At the PBEsol level, TeY5 in #123 shows a wavenumber of the lowest-lying optical phonon at the Brillouin zone centre (negative if imaginary) of 59.10 1/cm.